crystal	system	method	remark	result
methylated amorphous SiO2 as a model for SiOCH, with 2.8 Si–CH3 nm⁻² and 1.4 OH nm⁻²	triisobutylaluminium adsorbed on a full inhibitor layer of (dimethylamino)trimethylsilane (bound by SiMe3(NMe2) + H* → SiC3H9* + C2H7N; 0.7 per nm²), 1.45 nm² supercell	transition-state theory on ωB97M-V//r2SCAN+rVV10	not checked against measurements; one patch of a glass that a learned potential made; the slab may have a lower form; with estimated vibrations	Arrhenius E_des for intact molecular desorption at 250 °C 0.86 eV; log10 of the first-order rate constant for molecular desorption in s⁻¹ at 150 °C 9.2; log10 of the first-order rate constant for molecular desorption in s⁻¹ at 250 °C 11.2; log10 of the first-order rate constant for molecular desorption in s⁻¹ at 350 °C 12.5
clean (0001) surface of ruthenium	bis(acetylacetonato)dioxomolybdenum adsorbed, 1.57 nm² supercell	transition-state theory on r2SCAN+rVV10	a bond of the adsorbed molecule is much longer than in the gas	Arrhenius E_des for intact molecular desorption at 250 °C 3.94 eV; log₁₀ of the Arrhenius prefactor for desorption of the intact molecule, in s⁻¹, at 250 °C 22.1; log10 of the first-order rate constant for molecular desorption in s⁻¹ at 150 °C -24.9; log10 of the first-order rate constant for molecular desorption in s⁻¹ at 250 °C -15.9; log10 of the first-order rate constant for molecular desorption in s⁻¹ at 350 °C -9.8; log10 of the first-order rate constant for molecular desorption in s⁻¹ at 450 °C -5.5